Crystal, Symmetry, Theory, Number of 3p electrons per potassium atom in filled states, Band center ε_3p − E_VBM of occupied K states [eV], Number of 3d electrons per scandium atom in filled states, Number of 4p electrons per bromine atom in filled states, Band center ε_4p − E_VBM of occupied Br states [eV]
KSrScBr₆, P3̄1c, r²SCAN+rVV10, 6.0, -11.73, 1.5, 5.6, -1.16